DFT results

compound & space group & system & theory & remark & largest spin moment on one atom [μB] \\
\hline
CrIr & P-6m2 & (11-20) surface, 4.0 Å film & r2SCAN & - & 3.935 \\
Rb2Co2NiS4 & Fmmm & - & r2SCAN & - & 1.019 \\
AgCs4I3 & Cmmm & Zn_Ag, substituted fraction x = 1/4 & PBEsol & doubtful: two programs disagree under PBEsol & 0.312 \\
ZrHf3S7Se & Pm & Va_S⁰ (site 1 of 7), cell size N_atoms = 24 & DD-RSH-CAM & - & 0.031 \\
CoAl7Pd4 & Immm & two dopants in close proximity & r2SCAN & - & 2.041 \\
GaCr3Mn2S8 & R-3m & - & GAM & - & 4.340 \\
CaMg6VO8 & P4/mmm & - & PBEsol & doubtful: the moment doesn't fit the electron count, so bands are partly filled on this k-mesh & 2.244 \\
In2CrMnO6 & P1 & - & r2SCAN & - & 3.501 \\